r2SCAN meta-GGA gives La2Ru4SiGe3N2 [No. 38] (remark: doubtful: the cell and its end members may not have kept one structure) a ΔE_mix vs. I4/mmm LaRu2Si2N and I4/mmm LaRu2Ge2N of 0.488 meV per atom.